Calculated properties

At the DFT-r2SCAN level, CoVMoO6 (space group P-42_1m) shows an enthalpy of formation of -2.06 eV/atom.
In the lab, SrC2 (I4/mmm) shows a formation enthalpy of -18 kcal/mol (298 K). At the DFT-PBE level, tetragonal SrC2 (space group I4/mmm) shows an enthalpy of formation of 0.02 eV/atom.
According to DFT-r2SCAN, K3Au4 (space group R-3m) has an enthalpy of formation of -0.34 eV/atom.
According to r²SCAN+rVV10, CsGaSe2-mC16 has an enthalpy of formation of -1.16 eV/atom.